Simulation summary

hydroxylated α-cristobalite SiO2(101) (4.9 OH/nm², single silanols), etch step (*NH)SiF3 + H2O(g) → *NH2 + SiF3(OH)(g) (H2O breaking the last Si-N back bond), simulation box with 1.63 nm² in-plane area | r2SCAN+rVV10 (remark: this method missed its lab check on barriers) | activation barrier relative to the adsorbed reactants 1.30 eV | relative TS energy (separated reactants = 0) 0.53 eV | backward barrier from the surface-bound products 1.66 eV